DFT results

[SOGGA] Ba₂Rh (space group No. 164) (remark: without LO-TO splitting): top optical phonon = 108 cm⁻¹
[DFT (r2SCAN)] NbNi3 (space group Pmmn), -0.8% biaxial strain in the (010) plane (remark: without LO-TO splitting): top optical phonon = 275 cm⁻¹
[DFT (r2SCAN)] YVO4 (space group I41/amd): theoretical smallest direct gap = 3.341 eV [experiment: band gap = 3.8 eV]
[DFT (PBEsol)] MnCoPtNi (space group No. 47), (001) plane strained biaxially by -0.75% (remark: without LO-TO splitting): top optical phonon = 276 cm⁻¹
[PET-OMAD-S (machine-learned potential)] AuAsS (space group No. 62) (remark: without LO-TO splitting): top optical phonon = 347 cm⁻¹
[DFT (PBEsol)] CuHf₂Sb₃ (space group No. 115) (remark: without LO-TO splitting): top optical phonon = 176 cm⁻¹
[DFT (r2SCAN)] MoAl₄ (space group No. 87), same cell size and shape as CoAl₄: mean distance to the nearest neighbour = 2.646 Å, mean distance from the Mo site to its 12 nearest neighbours = 2.687 Å
[DFT (PBEsol)] Cu2ZnPbTe4 (space group I-42m), on the lattice of Cu2ZnGeTe4: density of states within about 0.2 eV of the Fermi level = 0.266 states/eV per atom
[DFT (r2SCAN)] MgYScPt₂ (space group No. 119): lattice constant a = 4.126 Å, lattice constant c = 12.19 Å, density = 8.776 g/cm³, mean distance to the nearest neighbour = 2.777 Å, shortest distance from Y to its first shell of neighbours = 3.206 Å, longest distance from Y to its first shell of neighbours = 3.206 Å
[PET-OMAD-S (machine-learned potential)] PdAgZn (space group I4mm): volume = 14.7 Å³ per atom
[DFT (PBEsol)] Sr₂ZrSnO₆ (space group No. 6): bulk modulus = 70 GPa
[vdW-DF-cx] Mg₈Ir₂MnCu (space group No. 89) (remark: not the ground state): net moment = 0.36 μB per atom
[DFT (r2SCAN)] Au2InAlS2Se2 (space group C2), -3% biaxial strain in the (010) plane (remark: without LO-TO splitting): top optical phonon = 465 cm⁻¹
[vdW-DF2] Y₄ZrCu (space group No. 123): density of states within about 0.2 eV of the Fermi level = 1.328 states/eV per atom
[MACE-MPA-0 (machine-learned potential)] ZnHgSn₂As₄ (space group No. 82): shear modulus (Hill average) = 17.28 GPa, Young's modulus (Hill average) = 46.69 GPa, highest zone-centre vibration of the computed cell = 216.2 cm⁻¹, energy of mixing from HgSnAs2 and ZnSnAs2 in the I-42d structure = 7.196 meV/atom, Poisson's ratio (Hill average) = 0.351, longitudinal speed of sound in a polycrystal = 3.543 km/s
[DFT (PBEsol)] Y₂Ag₂Te (space group No. 38): volume = 25.5 Å³ per atom
[DFT (PBEsol)] ordered Sn₀.₅Ge₀.₂Si₀.₃ (space group No. 44), (100) plane strained biaxially by -2.4%: theoretical band gap = 0.00 eV
[MACE-MPA-0 (machine-learned potential)] Ni₂AuSn₂ (space group No. 156), pressurized to 6 GPa: volume = 16.6 Å³ per atom
[r2SCAN+SOC] CaFe₂Al₃ (space group No. 123): density of states within about 0.2 eV of the Fermi level = 0.519 states/eV per atom, largest spin moment on one atom = 2.375 μB, largest orbital moment on one atom, in size = 0.063 μB
[DFT (r2SCAN)] SrPb₅Te₆ (space group No. 12): mean electron mass = 0.18 electron masses
[DFT (r2SCAN)] CsBrF₂ (space group No. 58): volume = 27.8 Å³ per atom
[DFT (r2SCAN)] ordered CdS₀.₂₅Se₀.₇₅ (space group No. 31), pressurized to 3 GPa (remark: without LO-TO splitting): top optical phonon = 287 cm⁻¹
[DFT (r2SCAN)] GaSiCN (space group No. 156), same cell size and shape as AlSiCN: theoretical smallest direct gap = 3.675 eV
[r2SCAN+SOC] Ag₄Zn₂Ge (space group No. 65): theoretical band gap = 0.00 eV